Simulation summary

r²SCAN+rVV10 predicts that an individual He atom on a defect-free, free-standing trigonal prismatic (1H) MoSe₂ monolayer (in its energy well inside the pore) has a magnitude of the largest atomic moment opposing the main one, in its PAW sphere of 0.80 Bohr magnetons and a max. local moment magnitude (PAW sphere) of 0.80 Bohr magnetons.